Simulation summary

Pd (space group #225), bound vacancy–bromine pair, Br neighboring 12 Pd, incl. vacancy formation, μ_Br from Br$_2$(g) by r2SCAN+rVV10 on rescaled r2SCAN geometries (remark: not checked against measurements; run without spin, though r2SCAN would give the crystal moments) -> solution energy E$_{sol}$ excluding zero-point energy 1.00 eV, solution energy with zero-point vibrational energy (ZPVE) evaluated at the r2SCAN level 1.00 eV
Ni2Al3 (space group P-3m1), Mg on Ni's site by PBEsol on r2SCAN geometries (remark: not checked against measurements) -> defect formation energy of dissolved Mg, chemical potentials fixed by bulk Mg and bulk Ni 2.69 eV
B$_2$Zr (space group #191), oxygen trapped by the boron vacancy, O with 1 neighboring B, incl. vacancy formation, μ_O from H$_2$O with H$_2$ released, μ_B from pure B by RPBE on rescaled r2SCAN geometries (remark: not checked against measurements) -> solution energy E$_{sol}$ excluding zero-point energy 4.18 eV, solution energy with zero-point vibrational energy (ZPVE) evaluated at the r2SCAN level 3.98 eV
NTa$_2$ (space group #162), iron on the tantalum site (Fe$_{Ta}$) by optB86b-vdW on r2SCAN geometries (remark: not checked against measurements) -> defect formation energy of dissolved Fe, chemical potentials fixed by bulk Fe and bulk Ta 2.02 eV
Nb4N3 (space group I4/mmm), Ge on Nb's site, the lowest of the inequivalent sites by r²SCAN (remark: not checked against measurements) -> defect formation energy of dissolved Ge, chemical potentials fixed by bulk Ge and bulk Nb 3.02 eV
HfN (space group #225), osmium on the hafnium site (Os$_{Hf}$), chemical potentials bounded by the elemental phases or spontaneous vacancy formation, competing compounds not considered by optB86b-vdW on r2SCAN geometries (remark: not checked against measurements) -> solution energy of Os under Hf-rich conditions, relative to bulk Os 5.44 eV, solution energy of Os under N-rich conditions, relative to bulk Os 3.78 eV
CMo (space group #187), titanium on the molybdenum site (Ti$_{Mo}$), chemical potentials bounded by the elemental phases or spontaneous vacancy formation, competing compounds not considered by PBEsol on r2SCAN geometries (remark: not checked against measurements) -> solution energy of Ti under Mo-rich conditions, relative to bulk Ti 0.10 eV, solution energy of Ti under C-rich conditions, relative to bulk Ti -0.35 eV
MoN (space group #62), chlorine trapped by the nitrogen vacancy, Cl neighboring 6 Mo and 7 N, vacancy creation included, reference states: Cl$_2$(g) for added Cl, elemental nitrogen for removed N by r2SCAN+rVV10 on rescaled r2SCAN geometries (remark: not checked against measurements; the defect's cell may have distorted, which slightly raises its energy) -> solution energy E$_{sol}$ excluding zero-point energy 3.67 eV, solution energy with zero-point vibrational energy (ZPVE) evaluated at the r2SCAN level 3.73 eV